{"compound": "Pd2AgAu3", "space_group": "Fddd", "method": "r²SCAN", "ρλ along the worst axis [×10⁻¹⁶ Ω m²]": 12.7}
{"compound": "Ni2InSnO6", "space_group": "R3", "method": "r2SCAN+U", "ρλ along the worst axis [×10⁻¹⁶ Ω m²]": 46.9, "current spin polarization [%]": 100}
{"compound": "Ba2Mg6ZnGa", "space_group": "R-3m", "method": "r²SCAN", "ρλ along the worst axis [×10⁻¹⁶ Ω m²]": 55.5}
{"compound": "Sr3In4Sn4", "space_group": "Immm", "method": "r²SCAN", "ρλ along the worst axis [×10⁻¹⁶ Ω m²]": 52.9}